[r2SCAN+rVV10] Cs2ZnSnS4 [#15]: bulk modulus B_0 = 29 GPa
[r2SCAN] CdIn [#109]: bulk modulus B_0 = 44 GPa
[r2SCAN] Al3SiP2ON7 [#6]: bulk modulus B_0 = 208 GPa
[r2SCAN] Ba3LaTi4O12 [#155]: bulk modulus B_0 = 182 GPa
[r2SCAN] LiLaGaNbN4 [#144]: bulk modulus B_0 = 103 GPa
[r2SCAN+rVV10] Tl2ReO3F3 [#156]: bulk modulus B_0 = 39 GPa
[r2SCAN] Co6Ni9Ga [#166]: bulk modulus B_0 = 209 GPa
[r2SCAN] Hf2Zr3AlSi2N [#15]: bulk modulus B_0 = 151 GPa